First-principles data

aqueous [Zn(C2H7NO)2(H2O)2]²⁺, octahedral, singlet, ligand bound by 2 alcohol OH and 2 amine N, protonated at coordinated alcohol O ×2; ligand, in any protonation state: ethanolamine by B3LYP-D4/C-PCM with 12 explicit outer waters => avg. d(Zn–N_amine) 2.106 Å, mean bond length from Zn to the ligand's alcohol OH 2.284 Å, mean zinc–oxygen distance for inner-sphere water ligands 2.156 Å, number of H-bonds donated to outer-shell waters 7, no. of H-bonds accepted from outer H₂O 4